[LC-ωPBE-D3(BJ)/SMD//B3LYP-D4] NH3-induced splitting of Ge(OH)3-OGe(OH)3 (GeO2 model cluster) at its Ge–O bond under aqueous conditions, 3 additional explicit waters, etchant concentration 1 mol/L, associative mechanism, alternative to the lowest-energy path located (remark: this method missed its lab check): overall free-energy barrier ΔG‡ (25 °C, largest climb from the reactants or any earlier minimum) = 69.0 kJ/mol
[ωB97M-V/C-PCM//B3LYP-D4] the aqueous cleavage of the Si-O bond of Si(CH3)-O at a corner of the cage Si4O6, whose other corners bear H (a cluster model of a low-k organosilicate) by HF with H3O⁺, 3 further explicit waters, etchant at 1 mol/L, its parts already together, associative path (remark: this method missed its lab check): overall free-energy barrier ΔG‡ (25 °C, largest climb from the reactants or any earlier minimum) = 92.8 kJ/mol, log10 of the Eyring rate constant per bond (s⁻¹) at 25 °C and 1 M preassociated etchant = -3.5